Simulation summary

[Stillinger-Weber (force field)] CdZn₄Se₅ (100) (I4̄m2, #119), 8.1-Å-thick slab: surface energy = 0.90 J/m2
[PBE] MgCd₂SeTe₂ (010) (Cm, #8), 9.0-Å-thick slab (remark: doubtful: it includes the strain energy of another functional's geometry): surface energy = 0.24 J/m2
[r²SCAN+rVV10] alpha-tungstia (100) (P4/ncc, #130), 7.9-Å-thick slab: surface energy = 1.12 J/m2
[PBEsol] tetragonal hafnium(IV) oxide (100), 8.9-Å-thick slab: surface energy = 1.63 J/m2
[PET-OMat-S (machine-learned potential)] Ni₂GeSi (110) (Pmm2, #25), 9.0-Å-thick slab: surface energy = 0.80 J/m2
[MACE-MPA-0 (machine-learned potential)] SrCaO2 (P-6m2), (11-20) surface, 6.8 Å film: surface energy = 0.95 J/m2
[SevenNet-l3i5 (machine-learned potential)] molybdenum(IV) oxide (MoO₂) (Fd3̄m, #227), (001) surface, 4.1-Å-thick slab: surface energy = 0.68 J/m2
[r2SCAN] TiRuTe (110) (F4̄3m, #216), 6.4-Å-thick slab: surface energy = 1.40 J/m2
[r2SCAN] InAlO3 (R3m), (11-20) surface, 9.7 Å film: surface energy = 1.47 J/m2
[PBEsol+D3(BJ)] sphalerite (zinc monosulfide), (110) surface, 17.0-Å-thick slab (remark: doubtful: it includes the strain energy of another functional's geometry): surface energy = 0.81 J/m2
[PBE] β-Si3N4 (P63/m), (0001) surface, 7.3 Å film (remark: doubtful: it includes the strain energy of another functional's geometry): surface energy = 2.74 J/m2; vs experiment: Si3N4 (phase not stated): mean surface energy = 1.8 J/m² (powder, clean, not oxidised)
[r2SCAN] TaNbP2 (Imm2), (100) surface, 9.9 Å film: surface energy = 2.86 J/m2
[MACE-MPA-0 (machine-learned potential)] Sc₂VN₃ (101̄0) (P3̄m1, #164), 10.5-Å-thick slab: surface energy = 1.97 J/m2
[PET-OMat-S (machine-learned potential)] RhCuAl2 (P4/mmm), (110) surface, 6.3 Å film: surface energy = 1.32 J/m2
[PBE] GeSiCSn (P3m1), (11-20) surface, 3.7 Å film: surface energy = 0.70 J/m2
[MEAM (force field)] MnFe₅ (100) (C2/m, #12), 13.6-Å-thick slab: surface energy = 2.28 J/m2